Simulation summary

With HSE, we obtain for Nb on the Si site in 4H-carborundum (-1 charge state with 2 unpaired electrons, at the Si k site of the 4H polytype) (remark: rough, as its electronic state depends on the k-points) a Nb–C distance to the 3 nearest C neighbors of 2.06 Å, a harmonic niobium–carbon stretch constant for the 3 closest carbon atoms of 14.0 eV/Å², a distance between Nb and its 4th closest C neighbour of 2.22 Å and a bond-stretching force constant k between Nb and its 4th closest C atom of 7.5 eV/Å².
Calculations on the SiF4 + SiH2I2 → SiF3I + SiH2FI TS (ligand exchange, gas phase) (along the singlet reaction coordinate) with ωB97X-D3(BJ) yield an incipient Si–F bond distance of 1.80 Å and a Mayer bond order (MBO) of the Si–F bond being formed of 0.63.
Calculations on the gas-phase dissociative ionization e⁻ + AlH(NMe2) → AlH + NMe2⁺ (rearranged) + 2 e⁻ with r2SCAN-D4//ωB97X-D3(BJ) (remark: not checked against measurements) yield a thermochemical threshold at 0 K of 8.61 eV.
With r²SCAN, we obtain for an O atom (neighbours Ga at 1.87 Å (which has 4 O), Zn at 1.94 Å (4 O), In at 2.13 Å (5 O); 2.86 Å from the defect) at an O vacancy (charge +2; the missing O was bonded to 1 In and 2 Zn; nearest metals Zn at 1.9 Å, Zn at 2.2 Å, Zn at 2.6 Å, In at 3.0 Å and In at 3.4 Å) in amorphous indium gallium zinc oxide with an atomic ratio of In:Ga:Zn = 1:1:4 (remark: not checked against measurements; a learned potential made the glass; without the cell's charged background, about 0.2 eV higher per unit of positive charge; with the core hole its sign may differ) an O 1s binding energy shift in the initial-state approximation, relative to the O mean in the pristine film of -0.21 eV and an O 1s binding energy shift without final-state effects, relative to the same atom in the absence of the defect of -0.68 eV.
With ωB97M-V/SMD//B3LYP-D4, we obtain for the transition state in the aqueous cleavage of the Si-Si bond of SiH(SiH3)2-SiH3 (a cluster model of silicon) by water (no further explicit waters, etchant at 1 mol/L, direct path with no adduct; at this point: Si-O forms, Si-Si breaks and H transfer) a Wiberg bond order between the central Si and the leaving Si of 0.30, a partial charge on the central Si from IAO population analysis of 0.48 e, a charge of the departing Si atom in the intrinsic atomic orbital basis of -0.14 e and a Wiberg index of the developing Si···O bond of 0.48.
Calculations on the etch step (*O)2SiF2 + NF3(g) → (*O)SiF3 + *ONF2 (NF3 breaking the Si-O back bond) on amorphous SiO2 with 4.1 F per nm² (at the Si that starts bonded to F at 1.56, F at 1.58, O at 1.60 and O at 1.61 Å, whose 1.61 Å bond breaks, 1.45 nm² cell) with transition-state theory on HSE06-D3(BJ)//r2SCAN+rVV10 (remark: r2SCAN+rVV10 missed its lab check on barriers; a lower path may exist; its electronic state is in doubt; one patch of a glass that a learned potential made; one site of one small amorphous model; the surface is metastable, as it has a lower form) yield a log10 of the elementary-step rate per free surface site in s⁻¹ from the gas at p = 1 Torr and T = 25 °C of -38.0, a log10 of the elementary-step rate per free surface site in s⁻¹ from the gas at p = 1 Torr and T = 250 °C of -20.6, a log10 of the elementary-step rate per free surface site in s⁻¹ from the gas at p = 1 Torr and T = 600 °C of -11.1, a log₁₀[k(25 °C)/s⁻¹] for reaction from the adsorbed complex of -30.3 and a log₁₀[k(250 °C)/s⁻¹] for reaction from the adsorbed complex of -11.9.
With r2SCAN molecular dynamics, we obtain for the N knock-on in disilicon dinitride oxide (sinoite structure, axes c < b < a, PKA bonded to 3 Si, 200-atom supercell, 0 K, recoil about 3° off [001] and 63° from the nearest bond direction, impact parameter 0.2 Å to the N atom 4.8 Å ahead, single trajectory at 61.6 eV PKA energy) an instantaneous KE of the primary recoil (t = 25.85 fs) of 6.40 eV, an instantaneous KE of the primary recoil (t = 39.23 fs) of 3.76 eV, an instantaneous KE of the primary recoil (t = 57.89 fs) of 2.20 eV, an instantaneous KE of the primary recoil (t = 87.37 fs) of 0.40 eV, an instantaneous KE of the primary recoil (t = 129.7 fs) of 0.66 eV and an instantaneous KE of the primary recoil (t = 195.41 fs) of 0.13 eV.
With r²SCAN, we obtain for Y on the Al site in aluminium nitride (spin-polarized, total moment 1 μB at charge state +1 and 0 μB at charge state 0) (remark: one charge would lose its carrier to a band; such energies were too low in their lab check) a photon energy of vertical emission on electron capture at charge +1, if radiative of 4.60 eV and an E_abs for hole photoemission to the valence band from q = +1 (vertical) of 0.30 eV.
Calculations on a Zn atom (bonded to 4 O; 3.24 Å from the defect) at interstitial H (charge -1; as a hydroxyl; nearest metals Ga at 2.5 Å, Zn at 2.5 Å, Ga at 2.5 Å, Ga at 2.7 Å and Ga at 2.8 Å) in amorphous Ga-Zn-O with Ga:Zn = 2:1 with LAK on r2SCAN geometries (remark: such values missed their lab check; a learned potential made the glass; metals trap two of the electrons) yield a ⁶⁷Zn NMR quadrupolar coupling parameter C_Q of 23.5 MHz.
Calculations on a Ga atom (bonded to 5 O; 3.28 Å from the defect) at an O vacancy with one H 2.9 Å away (charge -1; as H on metal; the missing O was bonded to 3 Ga; the metals nearest to the vacant site are Ga at 1.5 Å, Ga at 1.6 Å, Ga at 2.1 Å, Ga at 3.1 Å and Ga at 3.5 Å) in amorphous Ga-Zn-O with Ga:Zn = 5:1 with LAK on r2SCAN geometries (remark: such values missed their lab check; a learned potential made the glass; metals trap two of the electrons) yield a quadrupole interaction constant C_Q of the ⁷¹Ga nucleus of 21.6 MHz.
Calculations on layered hexagonal (held flat) AlN with In on 16.7% of the cation sites and Y on 16.7% of the cation sites (stress-free, one quasi-random Al32In8Y8N48 cell) with r²SCAN (remark: not checked against measurements) yield an energy relative to the wurtzite-type (B4) structure of 267.7 meV per formula unit.
Calculations on an O atom (bonded to 2 Ga and 1 Zn at 1.84 to 2.04 Å) in amorphous Ga-Zn-O with Ga:Zn = 1:1 (sample 3, generated by quenching, no defect introduced) with r2SCAN with semicore states (remark: such values missed their lab check; a learned potential made the glass) yield a ¹⁷O quadrupolar coupling constant C_Q of 5.51 MHz.